With r2SCAN meta-GGA, we obtain for AlCr3Mn2S8 [R-3m] (temperature: 600 K) an a-axis lattice thermal conductivity of 7.8 W/(m·K), a b-direction phonon thermal conductivity k_ph of 7.8 W/(m·K) and a c-axis lattice thermal conductivity of 7.1 W/(m·K).